Computed values

- wurtzite gallium mononitride (P6_3mc, #186), gallium on the nitrogen site, charge 0, spin 1, about C3v symmetry, nucleus: Ga with 4 Ga at 2.22 to 2.31 Å, part of the defect and with the most spin: PBEsol on HSE06 geometries ⁶⁹Ga quadrupolar coupling constant CQ -79.2 MHz, N↑ − N↓ in the atom's Voronoi cell 0.626 electrons
- β-gallium sesquioxide (C2/m, #12), vacancy–hydrogen complex (V_Ga–H_i), charge -1, spin 1/2, on the Ga site with 4 O at a mean 1.84 Å, about Cs symmetry, nucleus: Ga with 6 O at 1.95 to 2.05 Å, part of the defect, 3.66 Å from the atom with the most spin: DD-PBE0 on HSE06 geometries ⁶⁹Ga quadrupolar coupling constant CQ 18.7 MHz, N↑ − N↓ in the atom's Voronoi cell 0.000 electrons
- indium gallium zinc oxide (P2/m, #10), zinc–zinc complex (Zn_Ga–Zn_Ga), Ga and Zn ordered in rows, charge +1, spin 3/2, about Cs symmetry, nucleus: Ga with 5 O at 1.84 to 2.15 Å, 3.97 Å from the atom with the most spin, mean of 2 alike: DD-PBE0 on HSE06 geometries (remark: the sign means little, as η is near 1) ⁶⁹Ga quadrupolar coupling constant CQ -19.0 MHz